compound	space group	functional	direct absorption at 589 nm [per μm]	efficiency of an ideal solar cell 0.5 μm thick by direct absorption [%]
Cs4PbGe3Cl12	Im-3m	r2SCAN+rVV10 shifted to the HSE06 gap	5.5	29.2
N4Ta2Zn	Fd-3m	r2SCAN shifted to the HSE06 gap	5.9	30.8
Cs4SnGe3Cl12	Im-3m	r2SCAN+rVV10 shifted to the HSE06 gap	8.2	31.9
half-Heusler YNiBi	F-43m	r2SCAN shifted to the HSE06 gap	50	2.7
Ag3S4V	P-43m	r2SCAN+rVV10 shifted to the HSE06 gap	0.11	15.7
RbI2	I4/mmm	r2SCAN+rVV10 shifted to the HSE06 gap	0.00	19.4
BiCl6CuFr2	Fm-3m	r2SCAN+rVV10 shifted to the HSE06 gap	0.00	1.9
Nd2O7Pd2	Fd-3m	r2SCAN shifted to the HSE06 gap	0.00	5.1